DFT results

PtPd2Cd (P4/mmm) was studied in vdW-DF3-opt2, where its density of states within about 0.2 eV of the Fermi energy equals 0.890 states/eV per atom. Ta2W2Cu (I4/mmm) was studied in DFT-r2SCAN, where its density of states within about 0.2 eV of the Fermi energy equals 0.604 states/eV per atom. CsNaSn2Sb2 (P-3m1) was studied in DFT-r2SCAN, where its density of states within about 0.2 eV of the Fermi energy equals 0.459 states/eV per atom. Within WC, MgCd2Sn (P4/mmm) is found to have a density of states within about 0.2 eV of the Fermi energy of 0.416 states/eV per atom.